DFT results

[DFT-r2SCAN] amorphous InGaZnO4 of low density (5.53 g/cm³), O atom (bonded to 1 In and 2 Ga; 2.81 Å from the defect) at interstitial H (charge -1; as H on metal; nearest metals Ga at 1.5 Å, Ga at 2.5 Å, Zn at 2.8 Å, Ga at 3.3 Å and Ga at 3.4 Å) (remark: such values missed their lab check; a learned potential made the glass; usually not the lowest form at this charge; includes a lasting rearrangement of the glass): ¹⁷O quadrupolar coupling constant C_Q = 5.01 MHz, asymmetry ηQ of the quadrupole coupling tensor = 0.19